HSE06 run on TiLaSb₂ in P4/nmm, no. 129 finished: electronic density of states near the Fermi level (within about 0.4 eV) = 0.499 states/eV per atom